With r2SCAN, we obtain for NaLiB4O7 (space group Fdd2) (element: Na) a binding energy of the most weakly bound Na atom of 5.25 eV, an extraction voltage of the most weakly bound Na atom of 5.25 V, an effective volume of the most weakly bound Na atom of -8.6 Å^3, a ΔM_tot of the cell on removal of one Na atom of 1 μ_B and an onset potential for sodium extraction of 5.25 V.